Calculated properties

monoclinic (P21/c) Hf0.5Zr0.5O2 with Al on 12.5% of the cation sites and Nb on 12.5% of the cation sites, stress-free, one quasi-random Hf12Zr12Al4Nb4O64 cell
functional: r²SCAN
⟨ε^S⟩, static relative permittivity: 20.5
smallest principal value of ε$_r$^S (static): 17.1
intermediate principal value of the clamped static dielectric tensor: 21.2
highest principal static relative permittivity at constant strain: 23.2

a free-standing (001) film of 8 cation layers cut from polar orthorhombic (Pca21) HfO2, polar axis c, with 2 × (O replaced by 2 F) on each face per 26 Å² cell, faces named by its polarization as cut
functional: r²SCAN+rVV10
remark: not checked against measurements; the film left that phase as it relaxed, and what it became depends on the search
layer-resolved ECoN, cation layer 1 from the positive (P+) polar surface: 6.9
layer-resolved ECoN, cation layer 2 from the positive (P+) polar surface: 6.8
layer-resolved ECoN, cation layer 3 from the positive (P+) polar surface: 6.8
layer-resolved ECoN, cation layer 4 from the positive (P+) polar surface: 6.8
layer-resolved ECoN, cation layer 5 from the positive (P+) polar surface: 6.8
layer-resolved ECoN, cation layer 6 from the positive (P+) polar surface: 6.8

AlN, aluminum vacancy (V$_{Al}$), net magnetization 3 μB (q = 0), 2 μB (q = -1)
functional: DD-r²SCAN
total mass-weighted distortion ΔQ (0/-1): 1.19 amu^½ Å
maximum displacement of any atom between the q = 0 and q = -1 geometries: 0.11 angstrom

isolated Cu adatom on H-covered Si(111) (H bound 1:1 to the top-layer Si atoms)
functional: transition-state theory on r²SCAN+rVV10
remark: this method missed its lab check on barriers; the adatom is metastable, as it's lower once it enters or rearranges the surface; only a scale, as the barrier is under 3 kT
single-path hopping rate in the most favorable direction at 100 °C: 1.9e+11 s⁻¹
single-path hopping rate in the most favorable direction at 250 °C: 4.1e+11 s⁻¹
single-path hopping rate in the most favorable direction at 400 °C: 6.4e+11 s⁻¹